Computed values

4H-SiC, interstitial ruthenium (Ru_i), 4H polytype, charge -1, spin 1/2, about C1 symmetry, nucleus: Ru with 4 C at 2.00 to 2.17 Å and 6 Si at 2.16 to 2.48 Å, part of the defect and with the most spin; DD-PBE0 on HSE06 geometries (remark: transition-metal guests' couplings missed their lab check; the orbital term is left out, and may be large); one third of the trace of the ¹⁰¹Ru hyperfine tensor 34.7 MHz; axial component b of the ¹⁰¹Ru hyperfine tensor (A∥ = A_iso + 2b) -15.9 MHz